tetragonal Ga2AlAs3 in I-4m2, No. 119, +3% biaxial strain in the (001) plane by GW (G0W0@PBE) → calculated smallest direct gap 0.902 eV
monoclinic CdNiCl4 in C2/m, No. 12, -2.4% uniaxial strain along [010] by r²SCAN+rVV10 → maximum atom-resolved spin moment 1.619 μ_B
monoclinic Hf2TiN3 in P2/m, No. 10 by PBE → near-Fermi-level density of states (DOS, window half-width ≈ 0.4 eV) 0.367 states/eV per atom
rhombohedral LaSbSc2O6 in R32, No. 155, at 16 GPa by r2SCAN → a-axis lattice constant 5.609 Å, c-axis lattice parameter 13.26 Å, ρ_calc 6.157 g/cm^3, ⟨dNN⟩ 2.076 Å, distance from scandium to the closest atom in its first coordination shell 2.020 Å, maximum first-shell Sc–neighbour separation r_max 2.062 Å